DFT-PBE predicts that a (112̄0)-oriented ordered Ga₀.₅Al₀.₅N surface (R3̄m) (7.3 Å thick) (remark: doubtful: it includes the strain energy of another functional's geometry) has a γ_surf of 2.31 J/m².